Calculated properties

cubic YTiPtPd (space group F-43m, cubic), lattice fixed to that of YScPtPd by MS2 -> density of states within about 0.2 eV of the Fermi energy 1.143 states/eV per atom, average band velocity magnitude at E_F 3.162 10⁵ m/s
beta-BaZrP₂O₈ by r2SCAN -> minimum optical phonon frequency ω_min at the Γ point (imaginary modes negative) -60.48 cm^-1
ε-InSe, uniaxial strain ε = +0.8% along [0001] by PET-OMAD-S+D3(BJ) (machine-learned potential) -> volume per atom 27.5 Å^3/atom
WVSi4 (space group P4/nmm) by PET-OMat-S (machine-learned potential) (remark: without LO-TO splitting) -> highest phonon wavenumber at q = 0 (without LO–TO splitting) 407 cm^-1